First-principles data

At the r2SCAN level, TiIn2Sn in Cmce shows a density of 6.44 g/cm³, an energy above competing phases of 229 meV/atom, a cohesive energy of 3.17 eV/atom and a states at Fermi level of 0.74 per eV per atom.
According to r2SCAN+rVV10, Re2PCl13 in P21/m has a density of 3.49 g/cm³, an energy above competing phases of -8 meV/atom and a cohesive energy of 3.20 eV/atom.